Simulation summary

At the DFT (r2SCAN) level, the (33-61) twin boundary in WC-type WC (remark: not checked against measurements) shows a GB energy of 4.331 J m-2 and a ΔV/A of 0.39 Å.
At the RPBE level, the (312) twinning boundary in β-phase Sn (remark: the same calculation in r2SCAN missed its lab check; may depend on the cell's size; sensitive to the k-points) shows a GB energy of 0.117 J m-2.
According to RPBE, the (312) twin boundary in θ-CuAl2 (remark: not checked against measurements) has a GB energy of 0.289 J m-2.
At the DFT-PBEsol level, the Σ3 (112)[1-10] symmetric tilt grain boundary in rock-salt TaC (remark: not checked against measurements) shows a GB energy of 2.278 J m-2.
At the DFT (r2SCAN) level, the asymmetric 46.4° grain boundary (12 -11 5)/(16 -3 -5) (Σ29) in fluorite CoSi2 (remark: not checked against measurements; a lower structure may exist) shows a GB energy of 1.39 J m-2.
At the DFT (r2SCAN) level, the (118)[1-10] symmetric tilt grain boundary in C11b WSi2 (remark: not checked against measurements) shows a GB energy of 2.327 J m-2 and a ΔV/A of 0.34 Å.
At the DFT (r2SCAN) level, the Σ13(510) symmetric tilt grain boundary with a [001] tilt axis in bcc Mo (remark: this method missed its lab check) shows a GB energy of 1.951 J m-2 and a ΔV/A of 0.22 Å.
According to DFT (r2SCAN), the [1-100]-tilt symmetric grain boundary on (11-23) in hcp-Hf (remark: this method missed its lab check) has a GB energy of 0.938 J m-2 and a ΔV/A of 0.20 Å.
According to hybrid DFT (HSE06), the Σ13 (320)[001] symmetric tilt grain boundary in diamond-cubic Ge (remark: not checked against measurements) has a GB energy of 0.536 J m-2.
According to RPBE, the Σ17(223)[1-10] symmetric tilt grain boundary of fcc gold (remark: the same calculation in r2SCAN missed its lab check) has a GB energy of 0.231 J m-2.
According to DFT-PBEsol, the (115)[1-10] symmetric tilt grain boundary in C11b MoSi2 (remark: not checked against measurements) has a GB energy of 2.052 J m-2.
At the DFT-PBEsol level, the Σ5 (430)/(100)[001] asymmetric tilt grain boundary in CsCl-type RhAl (remark: not checked against measurements) shows a GB energy of 1.656 J m-2.